Computed values

crystal & space group & system & theory & remark & result \\
\hline
dissociative electron ionisation of an isolated FeI(CO) molecule into FeI⁺, neutral CO and 2 outgoing electrons & - & - & ωB97M-V//ωB97X-D3(BJ) & not checked against measurements & thermochemical threshold energy at 0 K 9.22 eV \\
OH-terminated amorphous Ta$_2$O$_5$ (4.7 OH nm⁻²) & - & reaction O-H* + MoOF4 → O-MoF4(OH)*, surface cell area 1.27 nm² & r²SCAN+rVV10 & one patch of a glass that a learned potential made; other bonds change too; the slab has a lower form & H-O distance at the transition state (a bond that the reaction forms) 1.12 Å; Mo-O distance at the transition state (a bond that the reaction forms) 1.82 Å; O-H distance at the transition state (a bond that the reaction breaks) 1.32 Å; lower bound on the transition state's imaginary frequency 349 cm-1 \\
one lithium atom on an unsupported 1H-phase WS$_2$ monolayer with one sulfur vacancy on the upper side & - & as-landed position, atom supplied from below & r²SCAN+rVV10 & - & Bader charge of Li 0.91 e; Hirshfeld moment of Li 0.00 μB; net spin moment 1 μB; shortest Li-S distance 2.37 Å; shortest Li-W distance 3.01 Å \\
anatase-structured TiO$_2$ & - & (100) film at -2% biaxial strain, space group Imma, the ideal anatase cell's axes & GGA-PBEsol & not checked against measurements & lattice constant a 3.833 Å; lattice constant b 3.694 Å; lattice constant c 9.362 Å; volume per formula unit 33.14 Å³ \\
wz-AlN:Zn,Hf with 16.7% Zn and 16.7% Hf as percentages of all cation sites & - & (0001) film, 0% biaxial strain, one Al$_{32}$Zn$_8$Hf$_8$N$_{48}$ SQS, single-domain & r²SCAN+rVV10 & not checked against measurements & piezoelectric constant e33 2.11 C/m²; piezoelectric constant e31 -0.66 C/m²; piezoelectric constant e15 -0.30 C/m²; piezoelectric constant e31,f of a clamped film -1.64 C/m² \\
gas-phase dissociation Si(NMe2)(OMe)2 → Si(NMe2)(OMe) + OCH3 & - & - & ωB97M-V//ωB97X-D3(BJ) & not checked against measurements & bond dissociation energy at 0 K 2.57 eV \\
gaseous Lu(OH)2 & - & name: dihydroxolutetium & ωB97X-D3(BJ) & - & zero-point energy 0.672 eV; lowest harmonic wavenumber 116 cm-1; highest harmonic wavenumber 4013 cm-1 \\
HfZrO4 & Pc & C on O's site next to a vacancy of O, polar orthorhombic phase, Hf and Zr in alternate (001) planes, charge -2, on the O site with 2 Hf at 2.13 to 2.25 Å and 2 Zr at 2.13 to 2.26 Å and the O site with 2 Hf at 2.12 to 2.24 Å and 2 Zr at 2.15 to 2.26 Å & r²SCAN & such values missed their lab check, which had only other elements & initial-state Zr 3d binding-energy shift from the perfect crystal (one atom 1.7 Å from the defect's centre) -1.42 eV; initial-state Zr 3d binding-energy shift from the perfect crystal (one atom 1.8 Å from the defect's centre) -1.57 eV; initial-state Hf 4f binding-energy shift from the perfect crystal (one atom 3.0 Å from the defect's centre, the lower in value of 2 sorts there) -0.74 eV; initial-state Hf 4f binding-energy shift from the perfect crystal (one atom 3.0 Å from the defect's centre, the higher in value of 2 sorts there) -0.66 eV; initial-state Hf 4f binding-energy shift from the perfect crystal (one atom 3.1 Å from the defect's centre, the lower in value of 2 sorts there) -0.83 eV; initial-state Hf 4f binding-energy shift from the perfect crystal (one atom 3.1 Å from the defect's centre, the higher in value of 2 sorts there) -0.47 eV \\
pristine Mo(110) & - & reaction TaCl5 → TaCl4* + Cl* at a full inhibitor layer of butanethiol (bound by BuSH → C4H9S* + ½ H2; 5.9 per nm²), less one molecule per cell,, A = 1.54 nm², P = 10 Pa & transition-state theory on r²SCAN+rVV10 & not checked against measurements; from a constrained structure, not a true saddle; the adsorbed precursor is ionized, so this holds only at about one per cell; the product can fall back, so it assumes a further step that takes 1 s; the top may be a constrained point on the way into the layer; with estimated vibrations & log10 of the net rate per site in s⁻¹, ignoring competing reactions (250 °C) -10.0; log10 of the net rate per site in s⁻¹, ignoring competing reactions (400 °C) -10.8; log10 of the net rate per site in s⁻¹, ignoring competing reactions (550 °C) -11.4 \\
Mo-doped SnO$_2$ (P42/mnm, 4.17% of Sn sites substituted, 1.1×10²¹ cm⁻³) & - & periodically repeated neutral dopants, lattice constants fixed at the undoped r2SCAN values, no SOC & TASK on r²SCAN geometries & not checked against measurements & shift of the valence band edge on doping (aligned at the host's cores) 0.004 eV; spectral weight kept by the valence band edge 100 %; share of the valence band edge on Mo 0.0 %; spin splitting of the valence band edge (minority minus majority) -0.003 eV; shift of the conduction band edge on doping (aligned at the host's cores) 0.144 eV; spectral weight kept by the conduction band edge 96 % \\
gaseous RuH2(CO)3⁺ & - & doublet, rearranged, cation of: tricarbonyldihydridoruthenium & ωB97X-D3(BJ) & - & zero-point energy 1.119 eV \\
gas-phase ion-pair formation e⁻ + Ru(acac)2 → Ru(acac)⁺ + acac⁻ + e⁻ & - & acac: acetylacetonato & PBE0-D3(BJ)//ωB97X-D3(BJ) & not checked against measurements & thermochemical threshold energy at 0 K 8.25 eV \\
low quartz (silicon(IV) oxide) & - & nearest-neighbor C$_\text{O}$–H$_\text{i}$ pair, most favourable atomic arrangement for each defect charge & DD-r²SCAN & the supercell may bias an open shell's anisotropy; not checked against measurements & lowest principal value of the elastic dipole (positive if it expands the crystal) (charge 0) 0.2 eV; middle principal value of the elastic dipole (positive if it expands the crystal) (charge 0) 0.6 eV; highest principal value of the elastic dipole (positive if it expands the crystal) (charge 0) 6.6 eV \\
4H-carborundum & P6$_3$mc & S$_\text{C}$ center, 4H polytype, charge 0, on the C site with 4 Si at 1.88 to 1.90 Å, atom: C with 4 Si at 1.84 to 1.90 Å, 3.2 Å from the defect & PBEsol ΔSCF on r²SCAN geometries & such values missed their lab check & core-level C 1s binding-energy shift (relative to the same site in the perfect crystal) 0.27 eV; core-level C 1s binding-energy shift (relative to the mean over C's sites in the perfect crystal) 0.24 eV \\
two-Si-backed N dangling-bond trap near the Si$_3$N$_4$-on-Si(001) interface & - & 1.6 Å into the amorphous Si3N4 from interface 2, total charge 0, reaction: N• + H2 → N-H + H & HSE & one path at one site in one model; the bonds that change differ from those named; the released atom ends up bonded, not free; a carrier stays in the bands, so the reacting atoms have another charge; not checked against measurements & forward barrier 0.26 eV; reverse barrier 0.59 eV; reaction energy (final less initial state) -0.33 eV \\
AlSb & F-43m & C on Al's site & DD-RSH-CAM & this method missed its lab check on levels & zero phonon line (hole capture at charge -1) 1.06 eV; relaxation energy (hole capture at charge -1) 0.10 eV; mean phonon energy (hole capture at charge -1) 35 meV; lower bound on the Huang Rhys factor (hole capture at charge -1) 2.8; classical barrier to nonradiative capture (hole capture at charge -1) 2.34 eV; emission peak if radiative (hole capture at charge -1) 0.96 eV \\